r²SCAN gives TlInTi2O7 (C2) a density of 5.635 g/cm3, a nearest-neighbor distance averaged over all atoms of 1.889 Å, an a-axis lattice constant of 6.596 Å, a cell length b of 9.155 Å, a cell parameter along the c axis of 5.239 Å and a β angle of the conventional unit cell of 101.0 °. optB86b-vdW predicts that Mg2NiAu4 (#139) has a formation enthalpy of -0.34 eV atom⁻¹. PET-MAD-S 1.6 (machine-learned potential) gives AlB3N2As2 (Cmm2) a compression modulus of 158 GPa. r²SCAN predicts that VRuGa (#107) has an electron-phonon resistivity at 300 K of 24.4 μΩ·cm. GGA-PBEsol gives Ba2Cu2Cd2S5 (#12) (+2% [001] uniaxial strain) (remark: doubtful) a low-frequency dielectric constant of 16.7. MACE-MPA-0 (machine-learned potential) predicts that ZnRh2Pt (#139) (remark: without LO-TO splitting) has a top zone-centre optical mode of 205 1/cm. GGA-PBEsol gives dicalcium silicate (#55) a transverse elastic wave velocity in the polycrystal of 4.788 km/s and a Debye temperature (elastic) of 713.4 K. DSH predicts that potassium aurate (#63) ((001) biaxial strain, ε = -1.5%) has a calculated minimum direct band gap of 5.693 eV.